## lone Ir atom adsorbed on Cu(110) with both in-plane lattice constants expanded by 1.5%
GGA-PBEsol results
remark: the same calculation in r2SCAN+rVV10 missed its lab check on metal adatoms; the adatom is metastable, as it's lower once it enters or rearranges the surface
adsorption energy from the free atom (negative if bound): -6.315 eV

## single Cu adatom on W(110) with 0.25 ML Zr substituted into the top layer
RPBE results
remark: the same calculation in r2SCAN+rVV10 missed its lab check on metal adatoms; the added element's arrangement is assumed
adsorption energy from the free atom (negative if bound): -3.179 eV

## single Cu adatom on TiN(111), with a full layer of O in the places of the next N, and H on one O in three
r2SCAN+rVV10 results
remark: this method missed its lab check on metal adatoms; the adatom is only metastable, as it can react with the surface; an idealized termination
adsorption energy from the free atom (negative if bound): -1.219 eV

## single Cu adatom on Ru(0001) with 0.25 ML Al substituted into the top layer
RPBE results
remark: the same calculation in r2SCAN+rVV10 missed its lab check on metal adatoms; the added element's arrangement is assumed
adsorption energy from the free atom (negative if bound): -2.749 eV

## single Co adatom on Mo(110) with 0.25 ML Sn substituted into the top layer
GGA-PBEsol results
remark: the same calculation in r2SCAN+rVV10 missed its lab check on metal adatoms; the added element's arrangement is assumed
adsorption energy from the free atom (negative if bound): -4.695 eV

## lone Ir adatom on an Si-doped Ir(111) surface (1/4 of top-layer sites substituted)
GGA-PBEsol results
remark: the same calculation in r2SCAN+rVV10 missed its lab check on metal adatoms; the added element's arrangement is assumed
adsorption energy from the free atom (negative if bound): -6.944 eV

## one Mo atom coadsorbed with 0.25 monolayer of Cl on Rh(111)
RPBE results
remark: the same calculation in r2SCAN+rVV10 missed its lab check on metal adatoms; the adatom is metastable, as it's lower once it enters or rearranges the surface; the added element's arrangement is assumed
adsorption energy from the free atom (negative if bound): -3.507 eV

## a single Ag adatom on monolayer MoS2
r2SCAN+rVV10 results
remark: this method missed its lab check on metal adatoms
adsorption energy from the free atom (negative if bound): -0.865 eV